First-principles data

According to r2SCAN, tetragonal Ca$_2$PtCu$_4$Ge$_3$ (P$\bar{4}$m2) has an interband ε$_2$ at 0.5 eV of 79, an interband ε$_2$ at 0.75 eV of 57, an interband ε$_2$ at 1 eV of 32, an interband ε$_2$ at 1.25 eV of 23, an interband ε$_2$ at 1.5 eV of 21 and an interband ε$_2$ at 2 eV of 11.